formula & case & theory & remark & result \\
\hline
reaction Mo(CH2CHCH2)Cp(CO)2* → Mo(CH2CHCH)Cp(CO)2* + H* on Mo(110) precovered with 11.4 H per nm² & periodic surface cell of 1.75 square nanometres & harmonic transition-state theory on RPBE//rev-vdW-DF2 & an adsorbed state may be short-lived; may be too fast, as any rise to the separated fragments isn't counted & log₁₀ of the forward rate constant k$_f$ (s⁻¹) at 200 °C 10.4; log₁₀ of the forward rate constant k$_f$ (s⁻¹) at 300 °C 10.8; log₁₀ of the forward rate constant k$_f$ (s⁻¹) at 400 °C 11.2 \\
Cl2 adsorbed on fluorinated monoclinic HfO2(-111), with 18.3 F per nm² & coverage 0.76 per nm², intact & r2SCAN+rVV10 & the surface is metastable, as it has a lower form & deformation energy of the substrate 0.05 eV; adsorbate contribution to the deformation energy 0.00 eV; interaction energy (E$_{int}$) of the distorted fragments, adsorbate and surface -0.43 eV; E$_c$^nl contribution to E$_{ads}$ -0.21 eV; ΔE$_{ZPE}$ on adsorption 0.02 eV; highest harmonic wavenumber of the adsorbate 543 1/cm \\
electron-impact cracking of SOF$_2$ gas to SOF⁺ + F + 2e⁻ & - & CCSD(T)//ωB97X-D3(BJ) & not checked against measurements & thermodynamic threshold energy at 0 K 13.70 eV \\
(2×1) reconstruction of clean Si(001) & band of the antisymmetric Si-Cl stretch of Cl bonded to Si (one mode per cell) at the reacting site after the step SiH2Cl2(g) → SiHCl2* + H* (at neighbouring atoms of two dimers in one row (bare Ge and bare Ge)), slab model with a cell area of 2.4 nm² & PBEsol & not checked against measurements; the product may have lower forms & infrared intensity I$_⊥$ (per cell, field perpendicular to the surface plane) 11 km/mol \\